First-principles data

Compound; System; Theory; Remark; Result
a-In–Ga–Zn–O with cation ratio In:Ga:Zn = 5:1:6; "O atom (bonded to 4 Zn; 3.49 Å from the defect) at an O vacancy (charge +2; the missing O was bonded to 2 In and 2 Zn; nearest metals Zn at 2.0 Å, Zn at 2.4 Å, In at 2.4 Å, In at 2.7 Å and Zn at 3.0 Å)"; r²SCAN; "not checked against measurements; a learned potential made the glass; without the cell's charged background, about 0.2 eV higher per unit of positive charge; with the core hole its sign may differ"; "initial-state O 1s binding-energy shift (relative to its element's mean in the defect-free film) 0.15 eV; initial-state O 1s binding-energy shift (relative to the same atom without the defect) 0.25 eV"
a-InGaZnO4 (cooling rate 270 K/ps); "O atom (bonded to 1 In, 1 Ga and 1 Zn; 2.60 Å from the defect) at an O vacancy holding two H (charge 0; as two H on metals; the missing O was bonded to 2 In, 1 Ga and 1 Zn; nearest metals Ga at 1.8 Å, In at 2.2 Å, In at 2.3 Å, Zn at 2.3 Å and In at 3.6 Å)"; r²SCAN; "not checked against measurements; a learned potential made the glass; with the core hole its sign may differ"; "initial-state O 1s binding-energy shift (relative to its element's mean in the defect-free film) 0.24 eV; initial-state O 1s binding-energy shift (relative to the same atom without the defect) 0.33 eV"
amorphous In-Ga-Zn oxide (In:Ga:Zn = 3:1:2); "O atom (bonded to 3 In and 1 Zn; 2.91 Å from the defect) at an O vacancy (charge 0; the missing O was bonded to 1 In, 1 Ga and 2 Zn; nearest metals Ga at 1.7 Å, In at 1.9 Å, Zn at 2.4 Å, Zn at 2.9 Å and Zn at 2.9 Å)"; r²SCAN; "not checked against measurements; a learned potential made the glass; includes a lasting rearrangement of the glass; with the core hole its sign may differ"; "initial-state O 1s binding-energy shift (relative to its element's mean in the defect-free film) -0.40 eV; initial-state O 1s binding-energy shift (relative to the same atom without the defect) -0.36 eV"
a-In–Ga–Zn–O with cation ratio In:Ga:Zn = 2:2:1; "O atom (bonded to 1 Ga and 3 Zn; 3.99 Å from the defect) at interstitial H (charge +1; as a hydroxyl; nearest metals Ga at 2.5 Å, Zn at 2.6 Å, In at 2.8 Å, In at 2.8 Å and In at 3.0 Å)"; r²SCAN; "not checked against measurements; a learned potential made the glass; without the cell's charged background, about 0.2 eV higher per unit of positive charge; with the core hole its sign may differ"; "initial-state O 1s binding-energy shift (relative to its element's mean in the defect-free film) 0.57 eV; initial-state O 1s binding-energy shift (relative to the same atom without the defect) 0.19 eV"
a-In–Ga–Zn–O with cation ratio In:Ga:Zn = 3:1:1; "O atom (bonded to 3 In and 1 Ga; 2.98 Å from the defect) at an O vacancy (charge 0; the missing O was bonded to 3 In; nearest metals In at 1.7 Å, In at 1.8 Å, In at 2.2 Å, In at 3.2 Å and Ga at 3.6 Å)"; r²SCAN; "not checked against measurements; a learned potential made the glass; with the core hole its sign may differ"; "initial-state O 1s binding-energy shift (relative to its element's mean in the defect-free film) 0.51 eV; initial-state O 1s binding-energy shift (relative to the same atom without the defect) 0.10 eV"
amorphous InGaO_x (In/Ga = 1/1); "O atom (bonded to 3 In; 3.51 Å from the defect) at an O vacancy (charge 0; the missing O was bonded to 3 In; nearest metals In at 1.7 Å, In at 1.9 Å, In at 2.6 Å, Ga at 3.4 Å and Ga at 3.5 Å)"; r²SCAN; "not checked against measurements; a learned potential made the glass; with the core hole its sign may differ"; "initial-state O 1s binding-energy shift (relative to its element's mean in the defect-free film) -0.13 eV; initial-state O 1s binding-energy shift (relative to the same atom without the defect) 0.01 eV"
amorphous In2O3 (a-In2O3); "O atom (bonded to 4 In; 3.23 Å from the defect) at an O vacancy (charge +2; the missing O was bonded to 4 In; nearest metals In at 2.3 Å, In at 2.5 Å, In at 2.5 Å, In at 2.6 Å and In at 3.1 Å)"; r²SCAN; "not checked against measurements; a learned potential made the glass; without the cell's charged background, about 0.2 eV higher per unit of positive charge; with the core hole its sign may differ"; "initial-state O 1s binding-energy shift (relative to its element's mean in the defect-free film) 0.20 eV; initial-state O 1s binding-energy shift (relative to the same atom without the defect) 0.29 eV"
a-In–Ga–Zn–O with cation ratio In:Ga:Zn = 1:1:4; "O atom (bonded to 2 In, 1 Ga and 1 Zn; 2.95 Å from the defect) at an O vacancy (charge 0; the missing O was bonded to 1 In and 3 Zn; nearest metals Zn at 1.5 Å, Zn at 1.7 Å, Zn at 1.8 Å, In at 2.3 Å and Zn at 3.3 Å)"; r²SCAN; "not checked against measurements; a learned potential made the glass; with the core hole its sign may differ"; "initial-state O 1s binding-energy shift (relative to its element's mean in the defect-free film) 0.35 eV; initial-state O 1s binding-energy shift (relative to the same atom without the defect) 0.13 eV"
amorphous In-Ga oxide (In:Ga = 3:1); "O atom (bonded to 2 In and 1 Ga; 2.67 Å from the defect) at interstitial H (charge -1; as H on metal; nearest metals In at 1.8 Å, In at 1.9 Å, Ga at 2.8 Å, Ga at 3.0 Å and Ga at 3.7 Å)"; r²SCAN; "not checked against measurements; a learned potential made the glass; usually not the lowest form at this charge; without the cell's charged background, about 0.2 eV higher per unit of positive charge; with the core hole its sign may differ"; "initial-state O 1s binding-energy shift (relative to its element's mean in the defect-free film) -0.48 eV; initial-state O 1s binding-energy shift (relative to the same atom without the defect) -0.36 eV"
amorphous InZnO_x (In/Zn = 2/1); O atom (neighbours Zn at 1.93 Å (which has 4 O), Zn at 1.96 Å (5 O), In at 2.01 Å (5 O), Zn at 2.07 Å (5 O)), defect-free, quenched sample 2; r²SCAN; "not checked against measurements; a learned potential made the glass"; initial-state O 1s binding-energy shift (relative to its element's mean in the defect-free film) -0.27 eV
a-In–Ga–Zn–O with cation ratio In:Ga:Zn = 10:1:1; "O atom (neighbours Zn at 1.94 Å (which has 4 O), In at 2.05 Å (5 O), In at 2.12 Å (6 O); 3.88 Å from the defect) at an O vacancy holding one H (charge -1; as H on metal; the missing O was bonded to 4 In; nearest metals In at 2.2 Å, In at 2.2 Å, In at 2.2 Å, In at 2.3 Å and In at 3.6 Å)"; r²SCAN; "not checked against measurements; a learned potential made the glass; it may ionize in a larger cell; metals trap two of the electrons, and in HSE06 such forms are almost never as stable as charge +1; without the cell's charged background, about 0.2 eV higher per unit of positive charge; with the core hole its sign may differ"; "initial-state O 1s binding-energy shift (relative to its element's mean in the defect-free film) -0.74 eV; initial-state O 1s binding-energy shift (relative to the same atom without the defect) -0.84 eV"
a-In–Ga–Zn–O with cation ratio In:Ga:Zn = 2:1:1; "O atom (bonded to 1 In, 2 Ga and 1 Zn; 2.48 Å from the defect) at interstitial H (charge -1; as H on metal; nearest metals Ga at 1.7 Å, Ga at 1.7 Å, Ga at 2.8 Å, Ga at 3.1 Å and Zn at 3.3 Å)"; r²SCAN; "not checked against measurements; a learned potential made the glass; usually not the lowest form at this charge; without the cell's charged background, about 0.2 eV higher per unit of positive charge; with the core hole its sign may differ"; "initial-state O 1s binding-energy shift (relative to its element's mean in the defect-free film) 0.30 eV; initial-state O 1s binding-energy shift (relative to the same atom without the defect) -0.06 eV"
amorphous GaZnO_x (Ga/Zn = 1/1); "O atom (neighbours Ga at 1.88 Å (which has 4 O), Ga at 1.91 Å (4 O), Zn at 2.13 Å (4 O), Zn at 2.28 Å (4 O); 2.75 Å from the defect) at interstitial H (charge -1; as H on metal; nearest metals Zn at 1.6 Å, Ga at 2.6 Å, Zn at 2.6 Å, Zn at 3.0 Å and Ga at 3.1 Å)"; r²SCAN; "not checked against measurements; a learned potential made the glass; usually not the lowest form at this charge; without the cell's charged background, about 0.2 eV higher per unit of positive charge; with the core hole its sign may differ"; "initial-state O 1s binding-energy shift (relative to its element's mean in the defect-free film) -0.07 eV; initial-state O 1s binding-energy shift (relative to the same atom without the defect) -0.46 eV"
amorphous GaZnO_x (Ga/Zn = 1/2); "O atom (bonded to 2 Ga and 1 Zn; 3.09 Å from the defect) at an O vacancy (charge 0; the missing O was bonded to 1 Ga and 2 Zn; nearest metals Zn at 1.4 Å, Ga at 1.5 Å, Zn at 2.2 Å, Ga at 3.2 Å and Ga at 3.5 Å)"; r²SCAN; "not checked against measurements; a learned potential made the glass; with the core hole its sign may differ"; "initial-state O 1s binding-energy shift (relative to its element's mean in the defect-free film) -0.24 eV; initial-state O 1s binding-energy shift (relative to the same atom without the defect) -0.19 eV"
amorphous In-Zn oxide (In:Zn = 1:1); "O atom (bonded to 2 In and 2 Zn; 3.21 Å from the defect) at an O vacancy holding one H (charge -1; as H on metal; the missing O was bonded to 3 In and 1 Zn; nearest metals In at 1.7 Å, In at 2.3 Å, In at 2.5 Å, In at 2.5 Å and Zn at 3.5 Å)"; r²SCAN; "not checked against measurements; a learned potential made the glass; it may ionize in a larger cell; metals trap two of the electrons, and in HSE06 such forms are almost never as stable as charge +1; without the cell's charged background, about 0.2 eV higher per unit of positive charge; with the core hole its sign may differ"; "initial-state O 1s binding-energy shift (relative to its element's mean in the defect-free film) 0.62 eV; initial-state O 1s binding-energy shift (relative to the same atom without the defect) 0.14 eV"
a-In–Ga–Zn–O with cation ratio In:Ga:Zn = 4:2:3; "O atom (bonded to 2 In and 2 Zn; 3.64 Å from the defect) at interstitial H (charge +1; as a hydroxyl; nearest metals Zn at 2.4 Å, Zn at 2.5 Å, Ga at 2.6 Å, In at 2.7 Å and In at 2.8 Å)"; r²SCAN; "not checked against measurements; a learned potential made the glass; without the cell's charged background, about 0.2 eV higher per unit of positive charge; with the core hole its sign may differ"; "initial-state O 1s binding-energy shift (relative to its element's mean in the defect-free film) 0.04 eV; initial-state O 1s binding-energy shift (relative to the same atom without the defect) 0.09 eV"
a-In–Ga–Zn–O with cation ratio In:Ga:Zn = 1:1:2; "O atom (bonded to 2 In, 1 Ga and 1 Zn; 2.81 Å from the defect) at an O vacancy holding one H (charge -1; as H on metal; the missing O was bonded to 1 Ga and 2 Zn; nearest metals Zn at 1.6 Å, Zn at 1.9 Å, Ga at 2.0 Å, Zn at 2.9 Å and Ga at 3.3 Å)"; r²SCAN; "not checked against measurements; a learned potential made the glass; it may ionize in a larger cell; metals trap two of the electrons, and in HSE06 such forms are almost never as stable as charge +1; without the cell's charged background, about 0.2 eV higher per unit of positive charge; with the core hole its sign may differ"; "initial-state O 1s binding-energy shift (relative to its element's mean in the defect-free film) -0.01 eV; initial-state O 1s binding-energy shift (relative to the same atom without the defect) 0.00 eV"
a-In–Ga–Zn–O with cation ratio In:Ga:Zn = 1:2:1; "O atom (bonded to 3 In and 1 Ga; 2.46 Å from the defect) at an O vacancy (charge 0; the missing O was bonded to 1 In, 2 Ga and 1 Zn; nearest metals Ga at 1.6 Å, In at 1.7 Å, Ga at 2.5 Å, Zn at 2.6 Å and In at 3.8 Å)"; r²SCAN; "not checked against measurements; a learned potential made the glass; with the core hole its sign may differ"; "initial-state O 1s binding-energy shift (relative to its element's mean in the defect-free film) 0.90 eV; initial-state O 1s binding-energy shift (relative to the same atom without the defect) 0.14 eV"
amorphous Ga-Zn oxide (Ga:Zn = 1:5); "O atom (bonded to 4 Zn; 3.11 Å from the defect) at an O vacancy (charge 0; the missing O was bonded to 1 Ga and 2 Zn; nearest metals Ga at 1.6 Å, Zn at 1.6 Å, Zn at 1.7 Å, Zn at 3.2 Å and Ga at 3.3 Å)"; r²SCAN; "not checked against measurements; a learned potential made the glass; with the core hole its sign may differ"; "initial-state O 1s binding-energy shift (relative to its element's mean in the defect-free film) -0.04 eV; initial-state O 1s binding-energy shift (relative to the same atom without the defect) 0.10 eV"
a-In–Ga–Zn–O with cation ratio In:Ga:Zn = 4:1:1; "O atom (bonded to 4 In; 2.75 Å from the defect) at an O vacancy holding one H (charge -1; as H on metal; the missing O was bonded to 4 In; nearest metals In at 1.8 Å, In at 2.0 Å, In at 2.6 Å, In at 2.8 Å and In at 3.4 Å)"; r²SCAN; "not checked against measurements; a learned potential made the glass; it may ionize in a larger cell; metals trap two of the electrons, and in HSE06 such forms are almost never as stable as charge +1; without the cell's charged background, about 0.2 eV higher per unit of positive charge; with the core hole its sign may differ"; "initial-state O 1s binding-energy shift (relative to its element's mean in the defect-free film) 0.53 eV; initial-state O 1s binding-energy shift (relative to the same atom without the defect) -0.19 eV"
a-In–Ga–Zn–O with cation ratio In:Ga:Zn = 1:3:6; "O atom (bonded to 4 Zn; 2.97 Å from the defect) at an O vacancy holding one H (charge +1; as H on metal; the missing O was bonded to 1 Ga and 3 Zn; nearest metals Zn at 1.7 Å, Zn at 1.9 Å, Zn at 2.2 Å, Ga at 2.9 Å and Zn at 2.9 Å)"; r²SCAN; "not checked against measurements; a learned potential made the glass; without the cell's charged background, about 0.2 eV higher per unit of positive charge; with the core hole its sign may differ"; "initial-state O 1s binding-energy shift (relative to its element's mean in the defect-free film) 0.00 eV; initial-state O 1s binding-energy shift (relative to the same atom without the defect) 0.26 eV"
a-In–Ga–Zn–O with cation ratio In:Ga:Zn = 1:4:1; "O atom (bonded to 1 In, 1 Ga and 1 Zn; 3.20 Å from the defect) at an O vacancy (charge +2; the missing O was bonded to 2 In and 1 Ga; nearest metals Ga at 2.2 Å, In at 2.5 Å, In at 2.6 Å, Ga at 3.1 Å and In at 3.4 Å)"; r²SCAN; "not checked against measurements; a learned potential made the glass; without the cell's charged background, about 0.2 eV higher per unit of positive charge; with the core hole its sign may differ"; "initial-state O 1s binding-energy shift (relative to its element's mean in the defect-free film) 0.34 eV; initial-state O 1s binding-energy shift (relative to the same atom without the defect) 0.65 eV"
a-In–Ga–Zn–O with cation ratio In:Ga:Zn = 1:3:2; "O atom (of a hydroxyl; neighbours Ga at 1.88 Å (which has 4 O), In at 2.14 Å (5 O); H at 1.007 Å; 1.01 Å from the defect) at interstitial H (charge +1; as a hydroxyl; nearest metals Ga at 2.4 Å, In at 2.7 Å, In at 2.7 Å, Ga at 3.0 Å and Zn at 3.3 Å)"; r²SCAN; "not checked against measurements; a learned potential made the glass; without the cell's charged background, about 0.2 eV higher per unit of positive charge; with the core hole its sign may differ"; "initial-state O 1s binding-energy shift (relative to its element's mean in the defect-free film) 0.74 eV; initial-state O 1s binding-energy shift (relative to the same atom without the defect) 1.20 eV"
amorphous InZnO_x (In/Zn = 1/3); "O atom (bonded to 1 In and 3 Zn; to 4 Zn without the defect; 2.29 Å from the defect) at an O vacancy (charge 0; the missing O was bonded to 1 In and 3 Zn; nearest metals Zn at 1.8 Å, Zn at 1.8 Å, Zn at 1.8 Å, In at 2.2 Å and Zn at 3.1 Å)"; r²SCAN; "not checked against measurements; a learned potential made the glass; includes a lasting rearrangement of the glass; with the core hole its sign may differ"; "initial-state O 1s binding-energy shift (relative to its element's mean in the defect-free film) -0.03 eV; initial-state O 1s binding-energy shift (relative to the same atom without the defect) 0.33 eV"